compound & space group & case & theory & remark & result \\
\hline
ordered W$_{0.5}$Mo$_{0.5}$N & #164 & +4.5% shear strain between [0001] and [1-100] & MACE-MPA-0 (machine-learned potential) & - & energy relative to the unstrained structure 13.42 meV atom⁻¹; shear stress τ 9.577 GPa \\
Ti$_2$CaSrO$_6$ & #121 & -1% uniaxial strain along [110] & PBE & - & energy relative to the unstrained structure 0.531 meV atom⁻¹; uniaxial stress (+ tensile, − compressive) -1.917 GPa \\
LaCo2As2 & I4/mmm & -1.5% biaxial strain in the (001) plane & LDA & doubtful: it includes the strain energy of another functional's geometry & energy relative to the unstrained structure -3.207 meV atom⁻¹ \\
Cr$_3$WO$_{12}$ & #6 & +3.6% biaxial strain in the (001) plane & rev-vdW-DF2 & - & energy relative to the unstrained structure 8.402 meV atom⁻¹; average of the two in-plane principal stresses (tension taken as positive) 3.195 GPa \\
GeSi$_2$N$_4$ & #9 & -0.75% biaxial strain in the (001) plane & PET-OMat-S (machine-learned potential) & - & energy relative to the unstrained structure 1.753 meV atom⁻¹; average of the two in-plane principal stresses (tension taken as positive) -3.700 GPa \\
TaNbP2 & Imm2 & -1.2% biaxial strain in the (010) plane & SevenNet-0 (machine-learned potential) & - & energy relative to the unstrained structure 3.750 meV atom⁻¹; average of the two in-plane principal stresses (tension taken as positive) -3.166 GPa \\
8H-SiC & P63mc & -4.5% uniaxial strain along [0001], other dimensions held & PET-OMAD-S (machine-learned potential) & - & energy relative to the unstrained structure 36.00 meV atom⁻¹; uniaxial stress (+ tensile, − compressive) -25.35 GPa \\
beta-SnSe & - & +1.6% uniaxial strain along [001] & rev-vdW-DF2 & - & energy relative to the unstrained structure 1.114 meV atom⁻¹; uniaxial stress (+ tensile, − compressive) 0.852 GPa \\
3R-AlCuO$_2$ & - & +1.2% biaxial strain in the (0001) plane & LDA & - & energy relative to the unstrained structure 3.067 meV atom⁻¹; average of the two in-plane principal stresses (tension taken as positive) 4.159 GPa \\
SnInO$_3$Br & #47 & +1.6% biaxial strain in the (001) plane & PBEsol & - & energy relative to the unstrained structure 6.880 meV atom⁻¹; average of the two in-plane principal stresses (tension taken as positive) 4.327 GPa \\
ordered PdSe$_{0.75}$S$_{1.25}$ & #146 & +1.6% biaxial strain in the (0001) plane, other dimensions held & PET-OMAD-S (machine-learned potential) & - & energy relative to the unstrained structure 5.668 meV atom⁻¹; average of the two in-plane principal stresses (tension taken as positive) 3.090 GPa \\
β-Ga2O3 & C2/m & +3% biaxial strain in the (100) plane & GFN1-xTB (tight binding) & - & energy relative to the unstrained structure 6.515 meV atom⁻¹; average of the two in-plane principal stresses (tension taken as positive) 2.530 GPa \\
MnOTe & #44 & +1% biaxial strain in the (001) plane & MACE-MPA-0 (machine-learned potential) & doubtful & energy relative to the unstrained structure 0.003 meV atom⁻¹; average of the two in-plane principal stresses (tension taken as positive) 0.017 GPa \\
ordered Cd$_{0.2}$Hg$_{0.8}$S & #119 & +4.5% uniaxial strain along [110], other dimensions held & PET-OMat-S (machine-learned potential) & - & energy relative to the unstrained structure 10.01 meV atom⁻¹; uniaxial stress (+ tensile, − compressive) 2.577 GPa \\
cubic TiBaO$_3$ & #221 & +1.6% biaxial strain in the (001) plane & MACE-MPA-0 (machine-learned potential) & - & energy relative to the unstrained structure 6.054 meV atom⁻¹; average of the two in-plane principal stresses (tension taken as positive) 4.476 GPa \\
Hg$_2$Cd$_2$SeTe$_3$ & #160 & +0.75% biaxial strain in the (0001) plane & r2SCAN & - & energy relative to the unstrained structure 0.858 meV atom⁻¹; average of the two in-plane principal stresses (tension taken as positive) 0.539 GPa \\